Computed values

crystal	symmetry	theory	r2SCAN Rashba coefficient αR at the CBM [eV Å]	r²SCAN single-axis weight of the spin polarisation at the bottom of the conduction band [%]	r2SCAN overall share of conduction-band-edge spins along a single axis [%]	valley splitting at the valence band maximum (r2SCAN) [meV]
CdAl2PoTe3	Cm	r²SCAN with spin-orbit coupling	0.98	90	90	0.000